| Compound | Symmetry | Case | Method | Remark | Surface energy σ [J m-2] |
|---|---|---|---|---|---|
| Ag2HgSiTe3Se | Cm | (001) surface | r2SCAN+rVV10 | may be polar | 0.62 |
| trigonal Cu$_{4}$MnTe$_{4}$(0001) surface | P-3m1 | - | r2SCAN | - | 0.04 |
| BiGa7Al24N32 | Cm | (010) surface | r2SCAN | - | 2.13 |
| hexagonal Sc$_{3}$SnN$_{2}$(20-21) surface | P6$_{3}$/mmc | - | r2SCAN | - | 1.43 |
| AlSn16(BF4)7F28 | Cm | (100) surface | r2SCAN+rVV10 | - | 0.19 |
| tetragonal La$_{5}$Si$_{4}$(101) surface | P4$_{1}$2$_{1}$2 | - | r2SCAN | - | 0.94 |
| monoclinic Sc$_{2}$Ti$_{3}$Ge$_{4}$(100) surface | P2$_{1}$/c | - | r2SCAN | - | 1.47 |
| cubic LiTiCoGe(100) surface | F-43m | without spin polarization | PBEsol | may be polar | 2.20 |